First-principles data

When KAgCO3 (space group Ibca) is calculated with r2SCAN meta-GGA, the electron effective mass m* is 2.50 m0.

When K4Ta2S11 (space group P-1) is calculated with r2SCAN+rVV10, the electron effective mass m* is 3.80 m0.

We ran r2SCAN+rVV10 on triclinic H2I4Pd (space group P-1, no. 2) and found that its electron effective mass m* is 1.20 m0.

We ran r2SCAN+rVV10 on triclinic C6H2O2Cl4·3H2O (space group P-1, no. 2) and found that its electron effective mass m* is 1.10 m0.

We ran r2SCAN+rVV10 on monoclinic Br6Ca2Hg (space group C2/m, no. 12) and found that its electron effective mass m* is 0.47 m0.

When monoclinic BKSe4 (space group C2/c, no. 15) is calculated with r2SCAN+rVV10, the electron effective mass m* is 0.68 m0.

When monoclinic Cl6HfK2 (space group P21/c, no. 14) is calculated with r2SCAN+rVV10, the electron effective mass m* is 3.70 m0.

When orthorhombic AsCrO4 (space group Imma, no. 74) is calculated with r2SCAN+U, the electron effective mass m* is 1.60 m0.

When monoclinic H2O6Se2Zn (space group P21/c, no. 14) is calculated with r2SCAN meta-GGA, the electron effective mass m* is 2.40 m0.

When cubic perovskite BaHfS3 is calculated with r2SCAN+rVV10, the electron effective mass m* is 0.29 m0.

When monoclinic Ba3P3Sc (space group P21/c, no. 14) is calculated with r2SCAN+rVV10, the electron effective mass m* is 1.40 m0.

We ran r2SCAN meta-GGA on Li2Tl3NpS6 (space group C2/m) and found that its electron effective mass m* is 36.00 m0.

When cubic ordered Rb0.25Li0.75US3 (space group Im-3, no. 204) is calculated with r2SCAN meta-GGA, the electron effective mass m* is 7.80 m0.

When monoclinic Bi3FeO7 (space group P21, no. 4) is calculated with r2SCAN+U, the electron effective mass m* is 1.60 m0.

When monoclinic Cl6MnRa2 (space group P21/c, no. 14) is calculated with r2SCAN+U+rVV10, the electron effective mass m* is 3.50 m0.

When C4H8N10O2 (space group P-1) is calculated with r2SCAN+rVV10, the electron effective mass m* is 7.00 m0.

When orthorhombic LaO3Pt (space group Pbcm, no. 57) is calculated with HSE06 hybrid DFT, the electron effective mass m* is 2.30 m0.

When tetragonal CoH5Mg2 (space group I4mm, no. 107) is calculated with r2SCAN meta-GGA, the electron effective mass m* is 0.63 m0.

When cubic LiOsSnTa (space group F-43m, no. 216) is calculated with r2SCAN meta-GGA, the electron effective mass m* is 0.45 m0.

We ran r2SCAN meta-GGA on cubic F6Rb2SnZn (space group Fm-3m, no. 225) and found that its electron effective mass m* is 0.72 m0.

When triclinic H3O5Re (space group P-1, no. 2) is calculated with r2SCAN+rVV10, the electron effective mass m* is 4.50 m0.

We ran r2SCAN+U+rVV10 on CaMnInCl5 (space group C2/c) and found that its electron effective mass m* is 1.70 m0.

We ran r2SCAN+rVV10 on triclinic Br5Os (space group P-1, no. 2) and found that its electron effective mass m* is 6.50 m0.

When Fr2Tl3Br5 (space group C2/m) is calculated with r2SCAN+rVV10, the electron effective mass m* is 1.00 m0.